First-principles data

Q: What does ωB97X-D3(BJ) give for the (EtCp)Rh(CO)2 + CH$_{3}$SH gas-phase protolysis to Rh(CH$_{3}$S)(CO)$_{2}$ + EtCpH (EtCpH: 1-ethylcyclopentadiene)?
A: The Rh–C interatomic distance for the bond that reacts in the first reactant is 2.22 angstrom, the Mayer bond index for the Rh-C bond that reacts in the first reactant is 1.67, the Hirshfeld charge of Rh in the first reactant is 0.21 e, the d(H–S) of the reacting bond in the second reactant is 1.34 angstrom and the MBO(H–S) for the reacting bond in the second reactant is 0.98.